We ran r2SCAN+rVV10 and r2SCAN on Ga₂Se₂Te₂Zn [#1] (remark: signs depend on the cell's orientation) and found that its piezoelectric strain tensor component d31 is 0.4 pC/N, its piezoelectric strain tensor component d32 is -0.4 pC/N, its piezoelectric strain tensor component d33 is 0.1 pC/N, its piezoelectric strain tensor component d34 is 0.7 pC/N, its piezoelectric strain tensor component d35 is 0.9 pC/N and its piezoelectric strain tensor component d36 is -2.2 pC/N. When AsCdPSn [#9] is calculated with r2SCAN+rVV10 and r2SCAN (remark: signs depend on the cell's orientation), the piezoelectric strain tensor component d11 is -0.4 pC/N, the piezoelectric strain tensor component d12 is 0.0 pC/N, the piezoelectric strain tensor component d13 is 0.0 pC/N, the piezoelectric strain tensor component d15 is -2.3 pC/N, the piezoelectric strain tensor component d24 is 2.5 pC/N and the piezoelectric strain tensor component d26 is 1.9 pC/N. We ran r2SCAN meta-GGA on InGa2N3 [Cmc21] (remark: signs depend on the cell's orientation) and found that its piezoelectric strain tensor component d15 is 4.6 pC/N, its piezoelectric strain tensor component d24 is 3.9 pC/N, its piezoelectric strain tensor component d31 is 2.3 pC/N, its piezoelectric strain tensor component d32 is 2.2 pC/N and its piezoelectric strain tensor component d33 is -4.7 pC/N. When Ga₃O₇V [#160] is calculated with r2SCAN meta-GGA (remark: signs depend on the cell's orientation), the piezoelectric strain tensor component d15 is 4.2 pC/N, the piezoelectric strain tensor component d22 is 3.4 pC/N, the piezoelectric strain tensor component d31 is 1.2 pC/N and the piezoelectric strain tensor component d33 is -0.9 pC/N. We ran r2SCAN+rVV10 and r2SCAN on SiTe₄Zn₂ [#121] (remark: signs depend on the cell's orientation) and found that its piezoelectric strain tensor component d14 is -1.6 pC/N and its piezoelectric strain tensor component d36 is -3.4 pC/N. When α-eucryptite (AlLiO₄Si) [#146] is calculated with r2SCAN meta-GGA (remark: signs depend on the cell's orientation), the piezoelectric strain tensor component d11 is 0.1 pC/N, the piezoelectric strain tensor component d14 is 0.1 pC/N, the piezoelectric strain tensor component d15 is -0.9 pC/N, the piezoelectric strain tensor component d22 is 0.3 pC/N, the piezoelectric strain tensor component d31 is -0.4 pC/N and the piezoelectric strain tensor component d33 is 0.8 pC/N. We ran r2SCAN+rVV10 and r2SCAN on InAlS3 [Cmc21] (remark: signs depend on the cell's orientation) and found that its piezoelectric strain tensor component d15 is -21.7 pC/N, its piezoelectric strain tensor component d24 is -20.1 pC/N, its piezoelectric strain tensor component d31 is -6.8 pC/N, its piezoelectric strain tensor component d32 is -0.7 pC/N and its piezoelectric strain tensor component d33 is 3.2 pC/N. When BiCs₃O₃ [#198] is calculated with r2SCAN+rVV10 and r2SCAN (remark: signs depend on the cell's orientation), the piezoelectric strain tensor component d14 is 8.0 pC/N.